| Formula | Symmetry | Case | Functional | Remark | Result |
|---|---|---|---|---|---|
| InGaSb2 | P3m1 | +3% shear strain between [11-20] and [1-100] | LDA | - | energy relative to the unstrained cell 2.083 meV/atom; shear stress 0.752 GPa |
| Ba2LaNbO6 | C2/m | +3% uniaxial strain along [001] | vdW-DF-cx | - | energy relative to the unstrained cell 7.208 meV/atom; uniaxial stress, positive in tension 4.870 GPa |
| CoWP | Pnma | +3% shear strain between [100] and [010] | SevenNet-l3i5 (machine-learned potential) | - | energy relative to the unstrained cell 1.301 meV/atom; shear stress 1.148 GPa |
| β-germanium(IV) nitride | - | -0.75% biaxial strain in the (0001) plane | PBE | doubtful: it includes the strain energy of another functional's geometry | energy relative to the unstrained cell 8.710 meV/atom |
| CoNi2Si6 | Immm | +0.75% biaxial strain in the (001) plane | SevenNet-0 (machine-learned potential) | - | energy relative to the unstrained cell 0.555 meV/atom; mean in-plane stress, positive in tension 0.937 GPa |
| ordered NaTa0.5Nb0.5O3 | Fm-3m | +1% uniaxial strain along [110] | PBEsol | - | energy relative to the unstrained cell 0.826 meV/atom; uniaxial stress, positive in tension 2.368 GPa |
| rock-salt zirconium mononitride | - | -2.4% uniaxial strain along [001], other dimensions held | SevenNet-l3i5 (machine-learned potential) | - | energy relative to the unstrained cell 11.38 meV/atom; uniaxial stress, positive in tension -12.99 GPa |
| CrN2Nb | P4/mmm | -3% uniaxial strain along [100] | PET-OMat-S (machine-learned potential) | - | energy relative to the unstrained cell 7.013 meV/atom; uniaxial stress, positive in tension -7.030 GPa |
| HfSSe | P3m1 | -3% uniaxial strain along [0001] | LDA | - | energy relative to the unstrained cell 4.230 meV/atom; uniaxial stress, positive in tension -1.829 GPa |
| Fe2Ni5 | R-3m | -0.75% biaxial strain in the (11-20) plane | MACE-MPA-0 (machine-learned potential) | - | energy relative to the unstrained cell 1.450 meV/atom; mean in-plane stress, positive in tension -2.752 GPa |
| CaGa4O7 | C2/c | -3% uniaxial strain along [001], other dimensions held | GFN1-xTB (tight binding) | - | energy relative to the unstrained cell 5.239 meV/atom; uniaxial stress, positive in tension -4.253 GPa |
| ordered Ga0.5Al1.5O3 | Cm | -0.75% biaxial strain in the (001) plane | PET-MAD-S 1.6 (machine-learned potential) | - | energy relative to the unstrained cell 1.381 meV/atom; mean in-plane stress, positive in tension -3.069 GPa |